Calculated properties

r²SCAN+rVV10 predicts that the Al_i defect in MgCd3Te4 (Amm2) has a volume that one added Al atom takes up of 35.9 Å³ and a change of the cell's net moment with one Al atom added of 0.00 μB.

r²SCAN+rVV10 predicts that interstitial Al in HgCd3Te4 (I-42m) has a volume that one added Al atom takes up of 27.5 Å³ and a change of the cell's net moment with one Al atom added of 0.00 μB.

r²SCAN+U gives the Al_i defect in distorted infinite-layer CaFeO2 (remark: with one Fe atom pushed out of its site) a volume that one added Al atom takes up of 18.5 Å³.

DFT (r2SCAN) predicts that the Al_i defect in cubic Zr3N4 has a volume that one added Al atom takes up of 35.6 Å³ and a change of the cell's net moment with one Al atom added of 0.00 μB.

r²SCAN+rVV10 predicts that the Al_i defect in In2Se2S (I41md) has a volume that one added Al atom takes up of 3.5 Å³ and a change of the cell's net moment with one Al atom added of 0.00 μB.

DFT (r2SCAN) gives the Al_i defect in ThFeAsN (P4/nmm) a volume that one added Al atom takes up of 0.2 Å³ and a change of the cell's net moment with one Al atom added of 0.94 μB.